Crystal & Space group & Functional & Remark & Formation energy [eV/atom] \\
\hline
ZnSbP & I2$_{1}$2$_{1}$2$_{1}$ & AM05 & - & -0.01 \\
CdZn$_{3}$SeTe$_{3}$ & Amm2 & DFT (PBEsol) & - & -0.41 \\
InCuAsO$_{4}$ & I$\bar{4}$ & r2SCAN meta-GGA & - & -1.04 \\
YScGe$_{2}$O$_{7}$ & C2 & SevenNet-0+D3(BJ) (machine-learned potential) & - & -2.68 \\
RaPbSeO$_{6}$ & P312 & r2SCAN+rVV10 & - & -1.40 \\
MgAg$_{4}$Sn & F$\bar{4}$3m & DFT (PBEsol) & - & -0.07 \\
Hf4CuZn & P4/mmm & r2SCAN meta-GGA & - & -0.17 \\
Cs$_{2}$Au$_{2}$ZnHgTe$_{4}$ & C222 & rev-vdW-DF2 & - & -0.55 \\
MgY$_{2}$O$_{4}$ & Cmce & optB88-vdW & doubtful: it includes the strain energy of another functional's geometry & -3.56 \\
ZrTi$_{2}$Si$_{2}$ & P4/mbm & PET-OMAD-S (machine-learned potential) & - & -0.83 \\
KSnS$_{3}$ & P$\bar{1}$ & DFT (PBEsol) & - & -0.71 \\
YRuSi & P4/nmm & r2SCAN meta-GGA & - & -0.90 \\
Rb$_{3}$Ag$_{2}$I$_{5}$ & Immm & DFT-LDA & doubtful: it includes the strain energy of another functional's geometry & -1.18 \\
Sr$_{2}$IrH$_{5}$ & I4mm & MS1 & - & -0.63 \\
CaLuZn & I4mm & r2SCAN+SOC & - & -0.16 \\
Ca$_{2}$HgNSb & P4/mmm & DFT (PBEsol) & - & -0.67 \\
TiRu$_{7}$ & Fm$\bar{3}$m & r2SCAN+rVV10 & - & -0.07 \\
CaCu$_{4}$In & F$\bar{4}$3m & rSCAN & doubtful: it includes the strain energy of another functional's geometry & -0.18 \\
P4SeS & P-1 & PET-MAD-S 1.6+D3(BJ) (machine-learned potential) & - & -0.05 \\
Al$_{3}$Rh$_{2}$ & P$\bar{3}$m1 & r2SCAN meta-GGA & - & -0.89 \\
Pb$_{2}$Sn$_{2}$SSe$_{3}$ & Pmm2 & r2SCAN+SOC & - & -0.48 \\
Ga3AlPAs3 & R3m & HSE06 hybrid DFT & - & -0.52 \\
Na$_{2}$TeSOF$_{4}$ & Cm & DFT (PBEsol) & - & -1.77 \\
Au$_{4}$CuGa & Cmmm & rev-vdW-DF2 & doubtful: it includes the strain energy of another functional's geometry & -0.08 \\
InGaAlAs$_{3}$ & P3m1 & DFT (PBEsol) & - & -0.29 \\
Ca$_{4}$N$_{2}$ClI & R$\bar{3}$m & SevenNet-l3i5 (machine-learned potential) & - & -1.41 \\
monoclinic PtRuSi4Ti4 & C2/m & DFT (PBEsol) & - & -0.84 \\
PrSF & P4/nmm & mBEEF & doubtful: it includes the strain energy of another functional's geometry & -3.31 \\
Ti$_{6}$Ga$_{2}$P & P$\bar{6}$2m & HSE06 hybrid DFT & doubtful: it includes the strain energy of another functional's geometry & -0.72 \\
TiTaZn4 & P4/mmm & HSE06 hybrid DFT & - & -0.11 \\
HfGaAl & P4/nmm & LAK & doubtful: it includes the strain energy of another functional's geometry & -0.40 \\
Mg$_{5}$O$_{2}$Te$_{3}$ & I$\bar{4}$m2 & rMS-RPBEl & - & -1.33 \\